Simulation summary

- clean Rh(111), ordered monolayer of the phosphonic acid C11H23O3P (R-PO(OH)2 → RPO3H* + ½ H2, R = undec-10-enyl), molecules packed at 4.02 per nm², 1 to a cell: r2SCAN+rVV10 on rev-vdW-DF2 geometries (remark: this kind of calculation missed its lab check; such changes were mostly too negative) work function shift ΔΦ on coating -1.38 eV
- gaseous Rh(allyl)(CO)2, name: (allyl)dicarbonylrhodium: binary-encounter-Bethe (BEB) theory on G0W0 levels//ωB97X-D3(BJ) (remark: not checked against measurements) total electron ionization cross section at 8 eV 0.00819 Å², total electron ionization cross section at 10 eV 0.639 Å², total electron ionization cross section at 12 eV 1.83 Å², total electron ionization cross section at 15 eV 3.78 Å², total electron ionization cross section at 20 eV 7.90 Å², total electron ionization cross section at 30 eV 14.2 Å²
- Sb_4 cluster supported on a MoTe$_{2}$ monolayer, unreacted with the surface: HSE06+D3(BJ)//r2SCAN+rVV10 (remark: the same calculation in r2SCAN+rVV10 missed its lab check) energy of the heaped or upright form relative to the flat-lying form -1.45 eV
- AlCl2F adspecies on the Al termination of Ni2Al3(10-11): optB88-vdW//rev-vdW-DF2 (remark: the same calculation in rev-vdW-DF2 missed its lab check) surface binding energy of the adsorbate, E$_{b}$ (negative if bound) -2.67 eV, E$_{form}$ using solid Al and HCl, HF and H$_{2}$ gases as references -6.22 eV
- orthorhombic YF3 (Pnma), interstitial Ar: HSE06 (remark: the carriers may be the host's own; a lower state may be missing; a charge may not be stable; the host's gap may be too narrow; this method missed its lab check) transition level ε(0/2-) measured from the VBM 9.05 eV, transition level ε(0/2-) measured down from the CBM 1.18 eV, transition level ε(2-/4-) measured from the VBM 9.75 eV, transition level ε(2-/4-) measured down from the CBM 0.47 eV
- wurtzite GaN, La replacing Ga (La$_{Ga}$), +1 charge state with 1 unpaired e⁻: r2SCAN (remark: rough, as its electronic state depends on the k-points; sensitive to a small gap between the defect's levels) bond-stretching force constant k between La and its nearest N neighbor 6.0 eV/Å², bond-stretching force constant between lanthanum and each of its 2nd to 3rd closest nitrogen atoms 8.1 eV/Å², La–N stretching force constant for the 4th nearest N atom 7.5 eV/Å²
- the reaction Si2Cl6* → SiCl2SiCl3* + Cl* on Si-terminated CoSi2(111) precovered with 2.7 Me-amd per nm², 1.49 nm² cell, Me-amd: N,N'-dimethylacetamidinate: rev-vdW-DF2 (remark: the layer has a lower arrangement that the search missed; the barrier may be too low, as DFT didn't follow the whole path) transition-state Cl–Si bond length for the bond being broken 2.37 Å, imaginary frequency of the transition state (magnitude, rigid slab) 116 1/cm, transition-state net Bader charge of the adsorbate -0.83 e, E$_{ZPE}$(TS) − E$_{ZPE}$(IS) -0.05 eV
- AlTi$_{2}$N (P6$_{3}$/mmc), Li replacing Ti (Li$_{Ti}$): PBEsol on r2SCAN geometries (remark: not checked against measurements) defect formation energy of dissolved Li, chemical potentials fixed by bulk Li and bulk Ti 1.94 eV